DFT results

We ran r²SCAN on HSE06 geometries on a substitutional Fe dopant in Ge (at the measured lattice, charge -2, spin 2, about D2d symmetry, nucleus: Ge with 4 Ge at 2.43 to 2.45 Å, 6.17 Å from the atom with the most spin, mean of 4 alike) (remark: the isotropic part lacks core polarization) and found that its isotropic ⁷³Ge hyperfine constant is -2.24 MHz and its ⁷³Ge axial hyperfine parameter b (defined by A∥ = a + 2b) is -0.10 MHz. We ran r²SCAN on HSE06 geometries on a substitutional Ag impurity at the Si site in zinc blende Si0.5Ge0.5 (an ordered alloy, charge -2, spin 1/2, about C1 symmetry, nucleus: Ge with 4 Si at 2.40 to 2.41 Å, 3.89 Å from the atom with the most spin) (remark: the isotropic part lacks core polarization) and found that its isotropic ⁷³Ge hyperfine constant is -14.1 MHz and its ⁷³Ge axial hyperfine parameter b (defined by A∥ = a + 2b) is -1.82 MHz. We ran DD-PBE0 on HSE06 geometries on a substitutional Ni impurity at the Ge site in argutite (GeO2) (charge -1, spin 1/2, about D2h symmetry, nucleus: Ge with 6 O at 1.81 to 1.92 Å, 3.43 Å from the atom with the most spin, mean of 4 alike) (remark: the isotropic part lacks core polarization) and found that its isotropic ⁷³Ge hyperfine constant is -3.34 MHz and its ⁷³Ge axial hyperfine parameter b (defined by A∥ = a + 2b) is -0.27 MHz.